First-principles data

Q: What does r2SCAN give for Ga-doped wurtzite Al0.75Sc0.25N with Ga on 50% of cation sites (fully relaxed Ga24Sc12Al12N48 supercell, one special quasi-random structure)?
A: The √(C33^D/ρ) is 7.90 km s⁻¹.

Q: What does r2SCAN give for zinc- and titanium-codoped wurtzite AlN, with 8.33% and 8.33% of cation sites occupied, respectively ((0001) film, -3% biaxial strain, one Al40Zn4Ti4N48 SQS) (remark: not checked against measurements)?
A: The √(C33^D/ρ) is 10.70 km s⁻¹.

Q: What does HSE06 give for wurtzite Al0.75Sc0.25N with Zn on 4.17% of the cation sites and Si on 4.17% of the cation sites (stress-free, one quasi-random Al32Sc12Si2Zn2N48 cell)?
A: The √(C33^D/ρ) is 9.19 km s⁻¹.

Q: What does PBEsol give for Ga-doped wurtzite Al0.67Sc0.33N with Ga on 16.7% of cation sites ((0001) film, +1% biaxial strain, one Al24Sc16Ga8N48 SQS) (remark: not checked against measurements)?
A: The √(C33^D/ρ) is 7.83 km s⁻¹.